Simulation summary

Q: What does mBEEF give for the lead cadmium fluoride PbCdF<sub>4</sub> in #123 (at 15 GPa)?
A: The reciprocal of the direction-averaged inverse hole effective mass is 2.237 m₀.

Task: estimate the LDA result for C<sub>5</sub>H<sub>10</sub>N<sub>10</sub>O<sub>2</sub> in #2 (at 1 GPa) (remark: doubtful).
Answer: reciprocal of the direction-averaged inverse hole effective mass 5.265 m₀

Measurements on unstrained ZnTe (zincblende, F-43m) find a hole mass of 0.68 m_e (300 K).
Q: What does rMGGAC give for wurtzite zinc telluride (-2% uniaxial strain along [11-20])?
A: The reciprocal of the direction-averaged inverse hole effective mass is 0.379 m₀.

Q: What does vdW-DF-C09 give for thiourea (CH<sub>4</sub>N<sub>2</sub>S) in #14 (at 8 GPa) (remark: doubtful)?
A: The reciprocal of the direction-averaged inverse hole effective mass is 1.540 m₀.

Q: What does GLLB-SC give for the strontium yttrium selenide SrY<sub>2</sub>Se<sub>4</sub> in #10?
A: The reciprocal of the direction-averaged inverse hole effective mass is 0.610 m₀.

Task: estimate the rev-vdW-DF2 result for tin(II) oxalate (SnC<sub>2</sub>O<sub>4</sub>) in #15 (-1% biaxial strain in the (001) plane) (remark: doubtful).
Answer: reciprocal of the direction-averaged inverse hole effective mass 1.372 m₀

Task: estimate the GGA-PBEsol result for ZnPb<sub>2</sub>S<sub>2</sub>Se in #5 (remark: doubtful: the gap is so narrow that the bands may be inverted).
Answer: reciprocal of the direction-averaged inverse hole effective mass 0.300 m₀

Task: estimate the r²SCAN result for the lithium molybdenum oxide Li<sub>6</sub>MoO<sub>6</sub> in #148.
Answer: reciprocal of the direction-averaged inverse hole effective mass 2.304 m₀, G<sub>VRH</sub> 47.09 GPa, Hill-averaged Young's modulus 116.8 GPa, C<sub>11</sub> 156.2 GPa and C<sub>12</sub> 47.94 GPa